AlMe2(OiPr) adsorbed on bare anatase TiO2(101), coverage 0.86 per nm², intact by r²SCAN+rVV10 → net Bader charge of the adsorbate 0.20 e, vacuum level shift ΔE$_{vac}$ due to adsorption -0.32 eV
CCHCHCCCO adsorbed on Rh(211) by rev-vdW-DF2 → net Bader charge of the adsorbate -0.99 e, work function change upon adsorption at one adsorbate per 1.07 nm² -0.28 eV, highest-frequency harmonic mode of the adsorbate 3065 cm^-1